Relaxed structures from a DFT study of the etch step (*O)Si(OH)3 + H2O(g) → *OH + Si(OH)4(g) (H2O breaking the last Si-O back bond, with a neighbouring group of the surface as the proton's relay; once the site has reacted with 2 H2O) on amorphous Si2N2O with 1.7 NH2, 3.4 OH and 3.4 NH per nm²

They can include metastable forms, forms that only their symmetry keeps from distorting, and reference structures, such as a clean host or a free molecule. Many lattices were held, and may come from another functional. Learned potentials proposed many of the starting structures, and made any amorphous part.

A slab (30 H, 38 N, 21 O and 35 Si atoms), relaxed in r2SCAN+rVV10 with the first 43 atoms held:
124
Lattice="10.922 0 0 0.0679 10.7905 0 0 0 27.5" pbc="T T F"
H 0.708 9.594 6
H 10.115 7.177 6.79
N 0.896 10.101 6.853
H 7.609 5.787 6.981
H 4.85 7.588 7.139
H 3.106 3.447 7.18
H 0.412 4.178 7.151
H 6.426 8.573 7.28
H 3.903 5.499 7.486
H 7.761 3.693 7.649
O 9.733 1.228 7.785
H 4.053 0.94 7.923
N 7.094 8.241 7.956
Si 10.594 10.637 7.956
N 2.712 3.195 8.079
Si 4.576 6.609 8.206
Si 7.427 6.565 8.23
Si 10.137 7.73 8.165
N 9.49 9.339 8.226
N 7.232 0.273 8.261
Si 1.631 9.395 8.302
H 3.095 9.39 8.338
N 7.762 3.069 8.437
Si 1.142 3.917 8.402
H 6.286 0.528 8.525
Si 8.35 1.501 8.583
N 0.922 7.84 8.628
Si 3.59 1.934 8.909
Si 7.85 9.495 8.861
N 6.018 6.035 9.082
N 8.939 6.819 9.06
N 0.775 10.541 9.269
N 3.588 7.161 9.469
O 0.424 2.97 9.571
N 1.164 5.246 9.554
Si 1.85 6.815 9.665
O 4.874 2.335 9.835
O 2.588 1.441 10.069
Si 8.107 3.356 10.133
N 8.503 1.684 10.305
N 9.365 4.446 10.44
Si 9.002 6.091 10.548
Si 0.161 4.258 10.594
Si 1.467 0.427 10.617
N 7.688 9.633 10.596
Si 6.15 5.445 10.714
N 6.684 3.814 10.952
Si 7.798 0.506 11.222
Si 3.82 7.129 11.199
Si 5.598 2.519 11.28
O 10.325 6.611 11.307
N 2.088 7.231 11.35
O 2.444 9.997 11.256
N 7.501 6.315 11.353
O 4.762 5.814 11.47
N 0.489 1.029 11.944
N 6.278 1.034 11.862
Si 1.795 8.753 12.076
N 0.13 9.099 12.129
O 4.394 8.315 12.159
Si 7.971 9.207 12.302
N 0.393 4.018 12.353
O 4.735 3.134 12.472
N 8.811 10.723 12.52
Si 10.408 7.625 12.589
Si 10.472 10.614 12.724
Si 0.868 2.437 12.907
Si 7.936 6.44 12.995
N 8.802 7.911 12.974
Si 5.883 0.149 13.321
N 2.491 2.336 13.403
N 6.61 9.33 13.354
Si 3.963 8.973 13.65
N 4.276 10.71 13.646
Si 3.728 3.494 13.667
Si 10.65 5.066 13.71
N 8.888 5.174 13.714
N 0.327 6.705 13.736
N 2.303 8.639 13.717
O 3.572 4.944 14.166
N 6.771 6.477 14.222
O 0.034 2.168 14.302
Si 3.221 1.11 14.376
O 10.625 10.505 14.372
O 6.55 1.005 14.553
O 6.711 3.726 14.745
Si 6.42 8.125 14.667
Si 1.391 7.611 14.805
Si 7.603 5.086 14.917
N 4.775 8.323 14.989
N 4.328 2.403 15.132
Si 0.345 0.881 15.255
Si 6.119 2.342 15.33
N 0.182 4.533 15.303
H 2.804 5.889 15.348
N 2.02 0.522 15.411
H 4.209 7.652 15.52
H 10.772 9.056 15.468
H 10.479 3.833 15.688
H 4.424 4.991 15.81
N 2.396 6.711 15.801
H 0.167 5.345 15.917
O 0.491 8.458 15.881
O 7.437 8.454 15.91
H 2.253 10.427 15.882
H 1.507 3.848 15.952
H 7.681 9.378 16.018
Si 3.643 3.168 16.647
O 2.058 3.302 16.603
N 8.064 5.189 16.555
O 10.518 1.005 16.686
O 4.529 4.558 16.695
H 8.621 6.006 16.783
H 2.232 6.621 16.798
N 6.623 2.143 16.958
H 7.089 1.265 17.149
H 7.276 5.173 17.198
H 7.187 2.897 17.335
H 0.151 1.346 17.395
O 3.985 2.262 17.938
H 4.944 2.079 17.972
H 3.695 5.622 18.107
O 3.062 6.109 18.66
H 2.717 5.448 19.268

A slab (30 H, 38 N, 21 O and 35 Si atoms), relaxed in r2SCAN+rVV10 with the first 43 atoms held:
124
Lattice="10.922 0 0 0.0679 10.7905 0 0 0 27.5" pbc="T T F"
H 0.708 9.594 6
H 10.115 7.177 6.79
N 0.896 10.101 6.853
H 7.609 5.787 6.981
H 4.85 7.588 7.139
H 3.106 3.447 7.18
H 0.412 4.178 7.151
H 6.426 8.573 7.28
H 3.903 5.499 7.486
H 7.761 3.693 7.649
O 9.733 1.228 7.785
H 4.053 0.94 7.923
N 7.094 8.241 7.956
Si 10.594 10.637 7.956
N 2.712 3.195 8.079
Si 4.576 6.609 8.206
Si 7.427 6.565 8.23
Si 10.137 7.73 8.165
N 9.49 9.339 8.226
N 7.232 0.273 8.261
Si 1.631 9.395 8.302
H 3.095 9.39 8.338
N 7.762 3.069 8.437
Si 1.142 3.917 8.402
H 6.286 0.528 8.525
Si 8.35 1.501 8.583
N 0.922 7.84 8.628
Si 3.59 1.934 8.909
Si 7.85 9.495 8.861
N 6.018 6.035 9.082
N 8.939 6.819 9.06
N 0.775 10.541 9.269
N 3.588 7.161 9.469
O 0.424 2.97 9.571
N 1.164 5.246 9.554
Si 1.85 6.815 9.665
O 4.874 2.335 9.835
O 2.588 1.441 10.069
Si 8.107 3.356 10.133
N 8.503 1.684 10.305
N 9.365 4.446 10.44
Si 9.002 6.091 10.548
Si 0.161 4.258 10.594
Si 1.469 0.43 10.613
N 7.666 9.658 10.604
Si 6.158 5.45 10.716
N 6.687 3.821 10.952
Si 7.781 0.534 11.247
Si 3.829 7.143 11.198
Si 5.572 2.55 11.289
O 10.337 6.614 11.277
O 2.455 10.009 11.267
N 7.508 6.317 11.359
N 2.096 7.232 11.352
O 4.785 5.852 11.48
N 0.483 1.031 11.928
N 6.274 1.084 11.927
Si 1.807 8.755 12.064
N 0.142 9.1 12.087
O 4.378 8.333 12.171
Si 7.957 9.222 12.303
O 4.629 3.254 12.355
N 0.385 4.017 12.361
Si 10.395 7.64 12.541
N 8.816 10.73 12.529
Si 10.48 10.608 12.701
Si 0.861 2.428 12.903
N 8.8 7.922 12.95
Si 7.947 6.439 13.002
Si 5.898 0.184 13.397
N 2.465 2.362 13.422
N 6.612 9.348 13.374
Si 3.748 3.492 13.687
Si 10.634 5.054 13.716
N 8.895 5.185 13.722
N 0.292 6.72 13.705
N 2.305 8.63 13.73
Si 3.974 8.983 13.671
N 4.281 10.705 13.713
O 3.592 4.991 14.11
N 6.807 6.493 14.247
O 0.014 2.112 14.296
O 10.716 10.428 14.336
Si 3.264 1.181 14.415
O 6.602 0.991 14.644
Si 1.329 7.624 14.727
Si 6.45 8.139 14.679
O 6.846 3.672 14.855
N 4.386 2.425 14.966
Si 7.629 5.095 14.969
H 2.854 5.809 15.041
N 4.782 8.29 15.002
Si 0.357 0.83 15.239
N 0.205 4.571 15.312
Si 6.046 2.35 15.363
H 0.673 3.683 15.412
H 4.594 5.258 15.403
H 4.41 7.459 15.448
N 2.047 0.629 15.495
H 10.822 9.028 15.644
N 2.188 6.413 15.676
H 10.32 4.563 15.94
H 1.422 5.695 15.861
O 0.574 8.403 15.947
O 7.448 8.512 15.927
H 7.61 9.454 16.045
H 2.33 10.599 16.055
O 5.023 5.486 16.277
H 3.5 3.218 16.526
N 8.254 5.268 16.544
O 10.47 0.857 16.649
H 2.596 6.709 16.564
H 8.594 6.203 16.751
N 6.332 2.221 17.071
H 7.314 2.062 17.283
O 3.234 3.779 17.283
H 7.621 4.995 17.29
H 0.049 1.128 17.423
H 5.805 1.476 17.518
Si 4.338 4.924 17.646
H 5.922 3.633 18.29
O 3.507 6.139 18.367
O 5.513 4.445 18.664
H 3.835 6.449 19.213

A slab (30 H, 38 N, 21 O and 35 Si atoms), relaxed in r2SCAN+rVV10 with the first 43 atoms held:
124
Lattice="10.922 0 0 0.0679 10.7905 0 0 0 27.5" pbc="T T F"
H 0.708 9.594 6
H 10.115 7.177 6.79
N 0.896 10.101 6.853
H 7.609 5.787 6.981
H 4.85 7.588 7.139
H 3.106 3.447 7.18
H 0.412 4.178 7.151
H 6.426 8.573 7.28
H 3.903 5.499 7.486
H 7.761 3.693 7.649
O 9.733 1.228 7.785
H 4.053 0.94 7.923
N 7.094 8.241 7.956
Si 10.594 10.637 7.956
N 2.712 3.195 8.079
Si 4.576 6.609 8.206
Si 7.427 6.565 8.23
Si 10.137 7.73 8.165
N 9.49 9.339 8.226
N 7.232 0.273 8.261
Si 1.631 9.395 8.302
H 3.095 9.39 8.338
N 7.762 3.069 8.437
Si 1.142 3.917 8.402
H 6.286 0.528 8.525
Si 8.35 1.501 8.583
N 0.922 7.84 8.628
Si 3.59 1.934 8.909
Si 7.85 9.495 8.861
N 6.018 6.035 9.082
N 8.939 6.819 9.06
N 0.775 10.541 9.269
N 3.588 7.161 9.469
O 0.424 2.97 9.571
N 1.164 5.246 9.554
Si 1.85 6.815 9.665
O 4.874 2.335 9.835
O 2.588 1.441 10.069
Si 8.107 3.356 10.133
N 8.503 1.684 10.305
N 9.365 4.446 10.44
Si 9.002 6.091 10.548
Si 0.161 4.258 10.594
Si 1.47 0.425 10.614
N 7.667 9.657 10.605
Si 6.157 5.453 10.714
N 6.688 3.823 10.95
Si 7.783 0.531 11.247
Si 3.829 7.149 11.196
Si 5.582 2.547 11.282
O 10.332 6.611 11.291
O 2.448 10.002 11.27
N 7.504 6.322 11.352
N 2.097 7.231 11.353
O 4.784 5.854 11.476
N 0.483 1.025 11.93
N 6.276 1.084 11.927
Si 1.801 8.75 12.077
N 0.135 9.091 12.1
O 4.385 8.337 12.168
O 4.64 3.262 12.35
Si 7.958 9.22 12.307
N 0.384 4.011 12.358
N 8.815 10.729 12.529
Si 10.395 7.629 12.566
Si 10.479 10.601 12.705
Si 0.856 2.425 12.899
Si 7.934 6.437 12.996
N 8.794 7.918 12.959
Si 5.899 0.184 13.399
N 2.463 2.352 13.418
N 6.613 9.35 13.379
Si 3.748 3.45 13.667
Si 10.629 5.048 13.718
N 8.883 5.18 13.704
N 0.295 6.705 13.722
N 2.303 8.627 13.733
Si 3.966 8.985 13.667
N 4.281 10.711 13.711
O 3.627 5.006 13.977
N 6.791 6.486 14.242
O 0.019 2.108 14.295
O 10.701 10.436 14.343
Si 3.259 1.171 14.422
O 6.589 1.005 14.644
H 3.073 5.534 14.669
Si 6.443 8.134 14.679
Si 1.365 7.579 14.762
O 6.846 3.684 14.878
N 4.378 2.442 14.967
Si 7.645 5.105 14.972
N 4.779 8.297 14.996
Si 0.356 0.828 15.245
N 0.208 4.548 15.289
Si 6.046 2.36 15.374
N 2.045 0.612 15.495
H 0.196 3.558 15.474
H 4.742 5.334 15.535
H 4.356 7.5 15.457
H 10.833 9.03 15.561
N 2.301 6.442 15.658
H 1.674 5.651 15.887
O 0.564 8.414 15.923
O 7.443 8.493 15.929
H 10.509 4.979 15.976
H 7.635 9.43 16.041
H 2.317 10.553 16.015
O 5.131 5.481 16.413
N 8.256 5.331 16.545
H 2.68 6.791 16.537
H 3.481 3.254 16.556
O 10.474 0.901 16.655
H 8.531 6.292 16.73
N 6.329 2.225 17.079
H 7.322 2.147 17.289
O 3.214 3.831 17.295
H 7.626 5.046 17.289
H 0.069 1.138 17.429
H 5.867 1.434 17.516
Si 4.338 4.922 17.735
H 5.889 3.59 18.373
O 3.527 6.141 18.462
O 5.468 4.381 18.773
H 3.9 6.472 19.281

A slab (30 H, 38 N, 21 O and 35 Si atoms), relaxed in r2SCAN+rVV10 with the first 43 atoms held:
124
Lattice="10.922 0 0 0.0679 10.7905 0 0 0 27.5" pbc="T T F"
H 0.708 9.594 6
H 10.115 7.177 6.79
N 0.896 10.101 6.853
H 7.609 5.787 6.981
H 4.85 7.588 7.139
H 3.106 3.447 7.18
H 0.412 4.178 7.151
H 6.426 8.573 7.28
H 3.903 5.499 7.486
H 7.761 3.693 7.649
O 9.733 1.228 7.785
H 4.053 0.94 7.923
N 7.094 8.241 7.956
Si 10.594 10.637 7.956
N 2.712 3.195 8.079
Si 4.576 6.609 8.206
Si 7.427 6.565 8.23
Si 10.137 7.73 8.165
N 9.49 9.339 8.226
N 7.232 0.273 8.261
Si 1.631 9.395 8.302
H 3.095 9.39 8.338
N 7.762 3.069 8.437
Si 1.142 3.917 8.402
H 6.286 0.528 8.525
Si 8.35 1.501 8.583
N 0.922 7.84 8.628
Si 3.59 1.934 8.909
Si 7.85 9.495 8.861
N 6.018 6.035 9.082
N 8.939 6.819 9.06
N 0.775 10.541 9.269
N 3.588 7.161 9.469
O 0.424 2.97 9.571
N 1.164 5.246 9.554
Si 1.85 6.815 9.665
O 4.874 2.335 9.835
O 2.588 1.441 10.069
Si 8.107 3.356 10.133
N 8.503 1.684 10.305
N 9.365 4.446 10.44
Si 9.002 6.091 10.548
Si 0.161 4.258 10.594
Si 1.476 0.421 10.617
N 7.659 9.653 10.596
Si 6.152 5.45 10.712
N 6.685 3.822 10.947
Si 7.767 0.531 11.244
Si 3.819 7.14 11.189
Si 5.57 2.558 11.305
N 7.499 6.328 11.337
O 10.339 6.627 11.268
O 2.448 9.991 11.271
N 2.089 7.229 11.354
O 4.774 5.846 11.482
N 0.526 1.046 11.948
N 6.249 1.071 11.928
Si 1.806 8.747 12.096
N 0.142 9.108 12.149
O 4.355 8.311 12.177
N 0.45 4.021 12.338
Si 7.966 9.199 12.287
O 4.688 3.35 12.407
N 8.817 10.715 12.507
Si 10.399 7.629 12.554
Si 10.481 10.642 12.711
Si 0.956 2.449 12.906
Si 7.952 6.415 12.973
N 8.8 7.899 12.955
N 6.611 9.266 13.337
Si 5.904 0.113 13.394
N 2.561 2.349 13.468
N 8.913 5.128 13.606
Si 10.656 5.039 13.674
N 0.298 6.694 13.701
Si 3.956 8.919 13.691
N 4.282 10.623 13.701
Si 3.916 3.343 13.815
N 2.286 8.597 13.768
N 6.804 6.381 14.218
O 0.094 2.201 14.288
Si 3.313 1.087 14.443
O 10.679 10.566 14.352
O 6.692 0.842 14.612
Si 6.453 8.049 14.639
O 6.959 3.481 14.666
O 3.87 4.742 14.666
Si 7.656 4.939 14.82
Si 1.228 7.665 14.788
N 4.53 2.219 14.978
N 4.802 8.215 14.976
Si 0.364 0.933 15.271
N 0.185 4.559 15.267
H 10.679 9.234 15.341
Si 6.215 2.195 15.43
N 2.055 0.654 15.532
H 4.395 7.463 15.519
H 10.833 3.638 15.563
H 1.789 5.701 15.789
O 0.283 8.547 15.787
H 10.732 5.237 15.922
O 7.46 8.353 15.897
N 1.933 6.689 16.02
H 7.53 9.281 16.144
H 2.291 10.667 16.165
Si 4.112 4.642 16.32
N 7.951 5.188 16.496
H 2.884 2.847 16.63
O 10.482 1.055 16.661
H 3.356 6.587 16.734
O 5.509 3.943 16.778
H 8.161 6.143 16.77
H 6.29 4.547 16.893
H 1.385 6.865 16.859
H 7.486 1.024 17.033
N 6.793 1.752 16.961
O 2.878 3.757 16.97
H 8.528 4.522 16.998
O 4.203 6.104 16.988
H 10.776 1.769 17.266
H 1.237 3.612 17.695
H 6.666 2.286 17.8
O 0.378 3.303 18.055
H 0.532 3.203 18.999

A slab (30 H, 38 N, 21 O and 35 Si atoms), relaxed in r2SCAN+rVV10 with the first 43 atoms held:
124
Lattice="10.922 0 0 0.0679 10.7905 0 0 0 27.5" pbc="T T F"
H 0.708 9.594 6
H 10.115 7.177 6.79
N 0.896 10.101 6.853
H 7.609 5.787 6.981
H 4.85 7.588 7.139
H 3.106 3.447 7.18
H 0.412 4.178 7.151
H 6.426 8.573 7.28
H 3.903 5.499 7.486
H 7.761 3.693 7.649
O 9.733 1.228 7.785
H 4.053 0.94 7.923
N 7.094 8.241 7.956
Si 10.594 10.637 7.956
N 2.712 3.195 8.079
Si 4.576 6.609 8.206
Si 7.427 6.565 8.23
Si 10.137 7.73 8.165
N 9.49 9.339 8.226
N 7.232 0.273 8.261
Si 1.631 9.395 8.302
H 3.095 9.39 8.338
N 7.762 3.069 8.437
Si 1.142 3.917 8.402
H 6.286 0.528 8.525
Si 8.35 1.501 8.583
N 0.922 7.84 8.628
Si 3.59 1.934 8.909
Si 7.85 9.495 8.861
N 6.018 6.035 9.082
N 8.939 6.819 9.06
N 0.775 10.541 9.269
N 3.588 7.161 9.469
O 0.424 2.97 9.571
N 1.164 5.246 9.554
Si 1.85 6.815 9.665
O 4.874 2.335 9.835
O 2.588 1.441 10.069
Si 8.107 3.356 10.133
N 8.503 1.684 10.305
N 9.365 4.446 10.44
Si 9.002 6.091 10.548
Si 0.161 4.258 10.594
Si 1.474 0.426 10.613
N 7.662 9.646 10.591
Si 6.154 5.45 10.715
N 6.683 3.821 10.946
Si 7.775 0.523 11.235
Si 3.82 7.135 11.182
O 2.455 9.984 11.224
Si 5.568 2.56 11.308
O 10.343 6.607 11.273
N 7.505 6.314 11.351
N 2.089 7.221 11.351
O 4.769 5.836 11.48
N 6.255 1.07 11.905
N 0.542 1.039 11.962
Si 1.795 8.757 12.05
O 4.37 8.314 12.143
N 0.13 9.103 12.097
Si 7.974 9.19 12.282
N 0.441 4.014 12.361
O 4.716 3.342 12.453
Si 10.401 7.628 12.545
N 8.822 10.71 12.498
Si 10.486 10.628 12.709
Si 0.961 2.439 12.941
Si 7.954 6.401 12.993
N 8.805 7.889 12.952
N 6.611 9.264 13.318
Si 5.917 0.107 13.355
N 2.571 2.353 13.511
Si 3.954 8.944 13.64
N 8.904 5.128 13.682
Si 10.657 5.053 13.696
N 0.298 6.712 13.71
N 2.278 8.656 13.706
N 4.3 10.634 13.657
Si 3.952 3.306 13.871
N 6.797 6.408 14.224
O 0.107 2.151 14.321
O 10.682 10.499 14.34
O 6.772 0.839 14.544
Si 3.317 1.056 14.453
Si 6.433 8.063 14.632
O 3.926 4.657 14.803
Si 1.273 7.708 14.752
O 6.847 3.582 14.858
Si 7.639 5.009 14.93
N 4.777 8.235 14.938
N 4.572 2.145 14.981
H 2.652 6.034 15.204
Si 0.383 0.848 15.275
N 0.194 4.54 15.308
Si 6.252 2.132 15.383
H 4.302 7.487 15.423
N 2.07 0.547 15.495
H 10.689 3.647 15.533
H 10.596 9.054 15.521
N 2.27 6.789 15.77
H 10.669 5.22 15.927
O 7.419 8.401 15.9
O 0.363 8.472 15.869
H 2.314 10.546 16.108
H 1.634 4.247 16.16
H 7.407 9.318 16.193
Si 3.89 4.55 16.491
N 8.153 5.28 16.525
H 1.742 6.384 16.535
O 10.526 0.955 16.678
O 2.364 4.086 16.843
H 8.206 6.255 16.801
H 7.591 1.131 16.988
N 6.767 1.718 16.954
H 3.798 6.683 16.96
O 4.417 5.952 17.115
H 4.588 2.631 17.318
O 4.882 3.549 17.305
H 7.714 4.737 17.256
H 0.145 1.332 17.415
H 6.772 2.393 17.701
H 1.73 2.832 17.906
O 1.296 2.112 18.415
H 1.022 2.511 19.245

A slab (30 H, 38 N, 21 O and 35 Si atoms), relaxed in r2SCAN+rVV10 with the first 43 atoms held:
124
Lattice="10.922 0 0 0.0679 10.7905 0 0 0 27.5" pbc="T T F"
H 0.708 9.594 6
H 10.115 7.177 6.79
N 0.896 10.101 6.853
H 7.609 5.787 6.981
H 4.85 7.588 7.139
H 3.106 3.447 7.18
H 0.412 4.178 7.151
H 6.426 8.573 7.28
H 3.903 5.499 7.486
H 7.761 3.693 7.649
O 9.733 1.228 7.785
H 4.053 0.94 7.923
N 7.094 8.241 7.956
Si 10.594 10.637 7.956
N 2.712 3.195 8.079
Si 4.576 6.609 8.206
Si 7.427 6.565 8.23
Si 10.137 7.73 8.165
N 9.49 9.339 8.226
N 7.232 0.273 8.261
Si 1.631 9.395 8.302
H 3.095 9.39 8.338
N 7.762 3.069 8.437
Si 1.142 3.917 8.402
H 6.286 0.528 8.525
Si 8.35 1.501 8.583
N 0.922 7.84 8.628
Si 3.59 1.934 8.909
Si 7.85 9.495 8.861
N 6.018 6.035 9.082
N 8.939 6.819 9.06
N 0.775 10.541 9.269
N 3.588 7.161 9.469
O 0.424 2.97 9.571
N 1.164 5.246 9.554
Si 1.85 6.815 9.665
O 4.874 2.335 9.835
O 2.588 1.441 10.069
Si 8.107 3.356 10.133
N 8.503 1.684 10.305
N 9.365 4.446 10.44
Si 9.002 6.091 10.548
Si 0.161 4.258 10.594
Si 1.473 0.425 10.616
N 7.651 9.647 10.59
Si 6.155 5.453 10.716
N 6.687 3.824 10.946
Si 7.76 0.528 11.236
Si 3.817 7.144 11.19
Si 5.571 2.56 11.298
O 10.339 6.62 11.277
O 2.443 9.995 11.269
N 7.507 6.318 11.354
N 2.086 7.232 11.353
O 4.779 5.856 11.485
N 0.515 1.049 11.942
N 6.248 1.075 11.923
Si 1.806 8.752 12.095
O 4.346 8.319 12.174
N 0.141 9.107 12.162
N 0.444 4.025 12.345
Si 7.967 9.193 12.282
O 4.671 3.361 12.373
N 8.81 10.71 12.492
Si 10.404 7.623 12.563
Si 10.47 10.647 12.704
Si 0.948 2.448 12.904
Si 7.962 6.407 12.993
N 8.805 7.895 12.96
N 6.614 9.272 13.329
Si 5.905 0.117 13.388
N 2.552 2.348 13.451
Si 10.667 5.038 13.691
N 8.92 5.128 13.669
N 0.311 6.689 13.717
Si 3.955 8.93 13.689
N 4.286 10.629 13.693
Si 3.909 3.341 13.782
N 2.282 8.611 13.767
N 6.806 6.396 14.232
O 0.096 2.217 14.293
O 10.628 10.604 14.345
Si 3.307 1.092 14.435
O 6.707 0.844 14.604
O 3.844 4.762 14.597
Si 6.455 8.069 14.638
O 6.912 3.513 14.705
Si 1.203 7.717 14.792
N 4.532 2.222 14.93
Si 7.628 4.96 14.869
N 4.804 8.231 14.97
Si 0.367 0.937 15.269
N 0.219 4.537 15.309
H 10.602 9.275 15.279
Si 6.192 2.186 15.412
N 2.044 0.601 15.478
H 4.415 7.456 15.494
H 10.715 3.658 15.576
O 0.197 8.589 15.736
H 10.77 5.255 15.931
O 7.464 8.39 15.891
H 1.788 5.852 15.965
N 1.917 6.848 16.096
H 7.571 9.326 16.089
H 2.283 10.598 16.088
H 1.887 3.995 16.161
Si 4.01 4.691 16.256
N 7.895 5.19 16.545
O 10.517 1.082 16.673
H 3.417 6.691 16.744
O 5.316 3.909 16.841
O 2.642 3.957 16.795
H 8.135 6.125 16.853
O 4.253 6.163 16.887
H 1.394 7.095 16.932
N 6.758 1.781 16.957
H 6.071 4.518 17.006
H 7.447 1.054 17.058
H 8.366 4.473 17.082
H 0.112 1.501 17.401
H 6.545 2.271 17.805
H 1.779 2.928 18.005
O 1.056 2.46 18.472
H 1.466 2.022 19.222

A slab (30 H, 38 N, 21 O and 35 Si atoms), relaxed in r2SCAN+rVV10 with the first 43 atoms held:
124
Lattice="10.922 0 0 0.0679 10.7905 0 0 0 27.5" pbc="T T F"
H 0.708 9.594 6
H 10.115 7.177 6.79
N 0.896 10.101 6.853
H 7.609 5.787 6.981
H 4.85 7.588 7.139
H 3.106 3.447 7.18
H 0.412 4.178 7.151
H 6.426 8.573 7.28
H 3.903 5.499 7.486
H 7.761 3.693 7.649
O 9.733 1.228 7.785
H 4.053 0.94 7.923
N 7.094 8.241 7.956
Si 10.594 10.637 7.956
N 2.712 3.195 8.079
Si 4.576 6.609 8.206
Si 7.427 6.565 8.23
Si 10.137 7.73 8.165
N 9.49 9.339 8.226
N 7.232 0.273 8.261
Si 1.631 9.395 8.302
H 3.095 9.39 8.338
N 7.762 3.069 8.437
Si 1.142 3.917 8.402
H 6.286 0.528 8.525
Si 8.35 1.501 8.583
N 0.922 7.84 8.628
Si 3.59 1.934 8.909
Si 7.85 9.495 8.861
N 6.018 6.035 9.082
N 8.939 6.819 9.06
N 0.775 10.541 9.269
N 3.588 7.161 9.469
O 0.424 2.97 9.571
N 1.164 5.246 9.554
Si 1.85 6.815 9.665
O 4.874 2.335 9.835
O 2.588 1.441 10.069
Si 8.107 3.356 10.133
N 8.503 1.684 10.305
N 9.365 4.446 10.44
Si 9.002 6.091 10.548
Si 0.161 4.258 10.594
Si 1.466 0.427 10.616
N 7.686 9.633 10.597
Si 6.15 5.444 10.714
N 6.684 3.814 10.952
Si 7.798 0.507 11.223
Si 3.82 7.13 11.199
Si 5.597 2.519 11.28
O 10.326 6.61 11.305
N 2.089 7.232 11.349
O 2.444 9.997 11.254
N 7.501 6.315 11.352
O 4.762 5.815 11.47
N 0.489 1.03 11.943
N 6.278 1.034 11.865
Si 1.795 8.754 12.074
N 0.13 9.099 12.125
O 4.393 8.317 12.158
Si 7.97 9.207 12.303
N 0.393 4.019 12.354
O 4.733 3.134 12.472
N 8.811 10.723 12.519
Si 10.41 7.625 12.587
Si 10.473 10.614 12.723
Si 0.867 2.437 12.908
Si 7.938 6.439 12.993
N 8.803 7.91 12.971
Si 5.884 0.149 13.324
N 2.49 2.336 13.406
N 6.611 9.329 13.356
Si 3.962 8.974 13.649
N 4.277 10.711 13.648
Si 3.728 3.493 13.668
Si 10.651 5.066 13.71
N 8.889 5.172 13.713
N 0.328 6.706 13.735
N 2.301 8.642 13.717
O 3.573 4.943 14.17
N 6.771 6.475 14.218
O 0.031 2.168 14.303
Si 3.221 1.109 14.378
O 10.628 10.504 14.37
O 6.551 1.004 14.557
O 6.706 3.726 14.736
Si 6.418 8.12 14.666
Si 1.389 7.614 14.805
Si 7.601 5.083 14.913
N 4.774 8.322 14.987
N 4.328 2.403 15.133
Si 0.345 0.881 15.256
Si 6.119 2.344 15.328
N 0.185 4.534 15.302
N 2.021 0.524 15.415
H 2.801 5.889 15.359
H 4.209 7.652 15.519
H 10.77 9.059 15.476
H 10.481 3.838 15.692
H 4.42 4.985 15.804
N 2.39 6.713 15.804
H 0.184 5.346 15.915
O 7.437 8.428 15.913
O 0.491 8.46 15.882
H 2.253 10.433 15.893
H 1.507 3.844 15.952
H 7.598 9.355 16.112
Si 3.643 3.166 16.647
O 2.058 3.301 16.606
N 8.055 5.181 16.553
O 10.516 1.006 16.686
O 4.528 4.557 16.692
H 8.621 5.992 16.783
H 2.239 6.641 16.804
N 6.625 2.151 16.957
H 7.118 1.286 17.141
H 7.261 5.181 17.189
H 7.167 2.918 17.339
H 0.154 1.331 17.399
O 3.986 2.259 17.937
H 4.944 2.072 17.971
H 3.707 5.638 18.082
O 3.095 6.13 18.654
H 2.752 5.469 19.262
